First-principles data

| Formula | Space group | Case | Functional | Result |
|---|---|---|---|---|
| SiGe | R3m, rhombohedral | +2.4% biaxial strain in the (0001) plane ({111} of the parent cubic lattice) | DFT (PBEsol) | cell parameter a 8.044 Å; unit cell dimension c 9.537 Å |
| Al6N5P | P3m1, trigonal | - | DFT (PBEsol) | cell parameter a 3.204 Å; unit cell dimension c 15.87 Å |
| GaAl3Sb2As2 | Amm2, orthorhombic | - | DFT (PBEsol) | cell parameter a 4.187 Å; b lattice parameter 8.367 Å; unit cell dimension c 11.83 Å |
| AgAuO | Cmme | Ni substituting for Au, 1 in 8 | DFT (PBEsol) | cell parameter a 6.263 Å; b lattice parameter 7.564 Å; unit cell dimension c 4.258 Å; average bond length at the dopant site (2 nearest neighbors) 1.775 Å; ΔV/V (per-atom volumes) -1.792 % |
| MgS | - | (001) film, about 10 Å thick | DFT (PBEsol) | cell parameter a 3.662 Å; average nearest-neighbor distance ⟨dNN⟩ 2.547 Å; vertical distance between the top and bottom atoms 7.933 Å |
| LaTaN2O | Fmmm, orthorhombic | - | DFT (PBEsol) | cell parameter a 7.855 Å; b lattice parameter 7.974 Å; unit cell dimension c 8.252 Å |
| AgTe3 | Im-3m, cubic | - | DFT (PBE) | cell parameter a 6.142 Å; density ρ 7.033 g/cm³; average nearest-neighbor distance ⟨dNN⟩ 3.071 Å; average distance from Te to its 6 nearest neighbors 3.071 Å |
| Mg16ScAl12 | I-43m, cubic | tin-for-magnesium substitution (Sn_Mg) (16-fold site), sublattice concentration 1/16 | DFT (r2SCAN) | cell parameter a 10.45 Å; average bond length at the dopant site (16 nearest neighbors) 3.276 Å; ΔV/V (per-atom volumes) 0.946 % |
| YCo4B | P6/mmm, hexagonal | calcium-for-yttrium substitution (Ca_Y) (20-fold site), sublattice concentration 1/6 | DFT (PBEsol) | cell parameter a 4.941 Å; unit cell dimension c 6.728 Å; average bond length at the dopant site (20 nearest neighbors) 3.078 Å; ΔV/V (per-atom volumes) 0.304 % |
| HfTiC | Cmmm, orthorhombic | silver-for-titanium substitution (Ag_Ti), sublattice concentration 1/8 | DFT (r2SCAN) | cell parameter a 7.095 Å; b lattice parameter 7.665 Å; unit cell dimension c 3.251 Å; average bond length at the dopant site (3 nearest neighbors) 2.260 Å; ΔV/V (per-atom volumes) 0.384 % |
| Si2CGe | P3m1, trigonal | antimony-for-germanium substitution (Sb_Ge), sublattice concentration 1/9 | DFT (PBEsol) | cell parameter a 3.436 Å; unit cell dimension c 5.963 Å; average bond length at the dopant site (4 nearest neighbors) 2.482 Å; ΔV/V (per-atom volumes) 1.574 % |
| SnSi5 | P-3m1, trigonal | - | DFT (PBEsol) | cell parameter a 3.947 Å; unit cell dimension c 19.68 Å |